Calculated properties

r2SCAN predicts that Se substituting for P in half-Heusler MgLiP (1 in 16) (remark: doubtful) has a total magnetization of the cell of 0.107 Bohr magnetons and a maximum local spin moment of 0.001 Bohr magnetons.
LDA gives the (010) surface plane of NiPdCoFe3 [Amm2, No. 38] (5.3 Å film) a calculated electronic band gap of 0.00 eV.